DFT results

Compound; Case; Method; Remark; Result
amorphous phase of In-Ga-Zn-O with 4:1:1 cation stoichiometry; random O atom, non-defective; r2SCAN with a full core hole; "such values missed their lab check; a learned potential made the glass"; "centroid of the O K-edge absorption (over 528 to 548 eV, with 1 eV broadening, calibrated to ZnO's measured peak, mean over 56 sites) 538.33 eV; centroid of the O K-edge absorption (over 528 to 548 eV, with 1 eV broadening, calibrated to ZnO's measured peak, lowest of 56 sites) 537.66 eV; centroid of the O K-edge absorption (over 528 to 548 eV, with 1 eV broadening, calibrated to ZnO's measured peak, highest of 56 sites) 539.00 eV; scatter (1σ) of the centroid of the O K-edge absorption (over 56 sites) 0.30 eV; centroid of the O K-edge absorption (over 528 to 548 eV, with 1 eV broadening, calibrated to ZnO's measured peak, mean over the 9 sites where it's bonded to 2 In and 1 Ga) 538.38 eV"
a-InGaO (In:Ga = 1:2); hydroxyl's O at interstitial H (charge +1); LAK with a full core hole on r2SCAN geometries; "such values missed their lab check; a learned potential made the glass; some sites aren't minima in HSE06; some sites include a lasting rearrangement of the glass"; "centroid of the O K-edge absorption (over 528 to 548 eV, with 1 eV broadening, calibrated to ZnO's measured peak, mean over the 7 sites where it's bonded to 2 Ga) 539.67 eV; centroid of the O K-edge absorption (over 528 to 548 eV, with 1 eV broadening, calibrated to ZnO's measured peak, mean over the 7 sites where it's bonded to 2 In and 1 Ga) 539.57 eV; centroid of the O K-edge absorption (over 528 to 548 eV, with 1 eV broadening, calibrated to ZnO's measured peak, mean over the 10 sites where it's bonded to 1 In and 1 Ga) 539.44 eV; centroid of the O K-edge absorption (over 528 to 548 eV, with 1 eV broadening, calibrated to ZnO's measured peak, mean over the 4 sites where it's bonded to 1 In and 2 Ga) 539.73 eV; shift of the onset of the O K-edge absorption (relative to the same atom without the defect, mean over 32 sites) 1.82 eV; shift of the onset of the O K-edge absorption (relative to the same atom without the defect, lowest of 32 sites) 0.70 eV"
amorphous In-Ga-Zn oxide (In:Ga:Zn = 1:4:1); O atom (of those within 4 Å) whose 1s level changes most at an O vacancy (charge 0); LAK with a full core hole on r2SCAN geometries; "such values missed their lab check; a learned potential made the glass; some sites may ionize in a larger cell; some sites include a lasting rearrangement of the glass"; "centroid of the O K-edge absorption (over 528 to 548 eV, with 1 eV broadening, calibrated to ZnO's measured peak, mean over the 8 sites where it's bonded to 1 In and 2 Ga) 538.58 eV; centroid of the O K-edge absorption (over 528 to 548 eV, with 1 eV broadening, calibrated to ZnO's measured peak, mean over the 3 sites where it's bonded to 1 In, 1 Ga and 1 Zn) 538.69 eV; shift of the onset of the O K-edge absorption (relative to the same atom without the defect, mean over 32 sites) -0.28 eV; shift of the onset of the O K-edge absorption (relative to the same atom without the defect, lowest of 32 sites) -1.14 eV; shift of the onset of the O K-edge absorption (relative to the same atom without the defect, highest of 32 sites) 0.90 eV; scatter (1σ) of the shift of the onset of the O K-edge absorption (over 32 sites) 0.39 eV"
amorphous In-Ga-Zn oxide (In:Ga:Zn = 5:1:3); random O atom, defect-free; LAK with a full core hole on r2SCAN geometries; "such values missed their lab check; a learned potential made the glass"; "centroid of the O K-edge absorption (over 528 to 548 eV, with 1 eV broadening, calibrated to ZnO's measured peak, mean over the 5 sites where it's bonded to 2 In and 1 Zn) 538.27 eV; centroid of the O K-edge absorption (over 528 to 548 eV, with 1 eV broadening, calibrated to ZnO's measured peak, mean over the 10 sites where it's bonded to 2 In and 2 Zn) 538.43 eV; centroid of the O K-edge absorption (over 528 to 548 eV, with 1 eV broadening, calibrated to ZnO's measured peak, mean over the 8 sites where it's bonded to 3 In and 1 Zn) 538.30 eV; centroid of the O K-edge absorption (over 528 to 548 eV, with 1 eV broadening, calibrated to ZnO's measured peak, mean over the 3 sites where it's bonded to 1 In, 1 Ga and 2 Zn) 538.37 eV; centroid of the O K-edge absorption (over 528 to 548 eV, with 1 eV broadening, calibrated to ZnO's measured peak, mean over the 3 sites where it's bonded to 1 In and 3 Zn) 538.43 eV"
a-InZnO (In:Zn = 1:5); random O atom, non-defective; r2SCAN with a full core hole; "such values missed their lab check; a learned potential made the glass"; "centroid of the O K-edge absorption (over 528 to 548 eV, with 1 eV broadening, calibrated to ZnO's measured peak, mean over the 6 sites where it's bonded to 2 In and 2 Zn) 538.56 eV; centroid of the O K-edge absorption (over 528 to 548 eV, with 1 eV broadening, calibrated to ZnO's measured peak, mean over the 4 sites where it's bonded to 1 In and 2 Zn) 538.36 eV; centroid of the O K-edge absorption (over 528 to 548 eV, with 1 eV broadening, calibrated to ZnO's measured peak, mean over the 20 sites where it's bonded to 1 In and 3 Zn) 538.63 eV; centroid of the O K-edge absorption (over 528 to 548 eV, with 1 eV broadening, calibrated to ZnO's measured peak, mean over the 16 sites where it's bonded to 4 Zn) 538.56 eV"
amorphous phase of In-Ga-Zn-O with 1:3:2 cation stoichiometry; hydroxyl's O at interstitial H (charge +1); LAK with a full core hole on r2SCAN geometries; "such values missed their lab check; a learned potential made the glass; some sites include a lasting rearrangement of the glass"; "centroid of the O K-edge absorption (over 528 to 548 eV, with 1 eV broadening, calibrated to ZnO's measured peak, lowest of 35 sites) 538.88 eV; centroid of the O K-edge absorption (over 528 to 548 eV, with 1 eV broadening, calibrated to ZnO's measured peak, highest of 35 sites) 540.06 eV; scatter (1σ) of the centroid of the O K-edge absorption (over 35 sites) 0.30 eV; centroid of the O K-edge absorption (over 528 to 548 eV, with 1 eV broadening, calibrated to ZnO's measured peak, mean over the 3 sites where it's bonded to 2 Ga) 539.60 eV; centroid of the O K-edge absorption (over 528 to 548 eV, with 1 eV broadening, calibrated to ZnO's measured peak, mean over the 5 sites where it's bonded to 1 Ga and 1 Zn) 539.39 eV; centroid of the O K-edge absorption (over 528 to 548 eV, with 1 eV broadening, calibrated to ZnO's measured peak, mean over the 3 sites where it's bonded to 1 Ga and 2 Zn) 539.68 eV"
amorphous InGaZnO4 quenched at 270 K/ps; hydroxyl's O at interstitial H (charge +1); r2SCAN with half a core hole; "such values missed their lab check; a learned potential made the glass; some sites include a lasting rearrangement of the glass"; "centroid of the O K-edge absorption (over 528 to 548 eV, with 1 eV broadening, calibrated to ZnO's measured peak, mean over the 7 sites where it's bonded to 2 In and 1 Zn) 539.88 eV; centroid of the O K-edge absorption (over 528 to 548 eV, with 1 eV broadening, calibrated to ZnO's measured peak, mean over the 4 sites where it's bonded to 1 In and 1 Ga) 540.03 eV; centroid of the O K-edge absorption (over 528 to 548 eV, with 1 eV broadening, calibrated to ZnO's measured peak, mean over the 6 sites where it's bonded to 1 In, 1 Ga and 1 Zn) 540.32 eV; centroid of the O K-edge absorption (over 528 to 548 eV, with 1 eV broadening, calibrated to ZnO's measured peak, mean over the 6 sites where it's bonded to 1 In and 2 Zn) 540.09 eV; shift of the onset of the O K-edge absorption (relative to the same atom without the defect, mean over 36 sites) 2.06 eV; shift of the onset of the O K-edge absorption (relative to the same atom without the defect, lowest of 36 sites) 1.33 eV"
Ga2O3 in the amorphous state; O atom (of those within 4 Å) whose 1s level changes most at an O vacancy (charge +2); r2SCAN with a full core hole; "such values missed their lab check; a learned potential made the glass; some sites aren't minima in HSE06; some sites include a lasting rearrangement of the glass"; "centroid of the O K-edge absorption (over 528 to 548 eV, with 1 eV broadening, calibrated to ZnO's measured peak, mean over 39 sites) 538.75 eV; centroid of the O K-edge absorption (over 528 to 548 eV, with 1 eV broadening, calibrated to ZnO's measured peak, lowest of 39 sites) 538.31 eV; centroid of the O K-edge absorption (over 528 to 548 eV, with 1 eV broadening, calibrated to ZnO's measured peak, highest of 39 sites) 539.14 eV; scatter (1σ) of the centroid of the O K-edge absorption (over 39 sites) 0.22 eV; centroid of the O K-edge absorption (over 528 to 548 eV, with 1 eV broadening, calibrated to ZnO's measured peak, mean over the 34 sites where it's bonded to 3 Ga) 538.78 eV; centroid of the O K-edge absorption (over 528 to 548 eV, with 1 eV broadening, calibrated to ZnO's measured peak, mean over the 3 sites where it's bonded to 4 Ga) 538.57 eV"
a-GaZnO (Ga:Zn = 1:5); random O atom, non-defective; r2SCAN with a full core hole; "such values missed their lab check; a learned potential made the glass"; "centroid of the O K-edge absorption (over 528 to 548 eV, with 1 eV broadening, calibrated to ZnO's measured peak, mean over the 3 sites where it's bonded to 2 Ga and 1 Zn) 538.89 eV; centroid of the O K-edge absorption (over 528 to 548 eV, with 1 eV broadening, calibrated to ZnO's measured peak, mean over the 6 sites where it's bonded to 1 Ga and 2 Zn) 538.70 eV; centroid of the O K-edge absorption (over 528 to 548 eV, with 1 eV broadening, calibrated to ZnO's measured peak, mean over the 22 sites where it's bonded to 1 Ga and 3 Zn) 538.62 eV; centroid of the O K-edge absorption (over 528 to 548 eV, with 1 eV broadening, calibrated to ZnO's measured peak, mean over the 24 sites where it's bonded to 4 Zn) 538.55 eV"
amorphous In-Ga oxide (In:Ga = 1:1); random O atom, defect-free; r2SCAN with half a core hole; "such values missed their lab check; a learned potential made the glass"; "centroid of the O K-edge absorption (over 528 to 548 eV, with 1 eV broadening, calibrated to ZnO's measured peak, mean over the 3 sites where it's bonded to 4 In) 538.23 eV; centroid of the O K-edge absorption (over 528 to 548 eV, with 1 eV broadening, calibrated to ZnO's measured peak, mean over the 17 sites where it's bonded to 1 In and 2 Ga) 539.11 eV"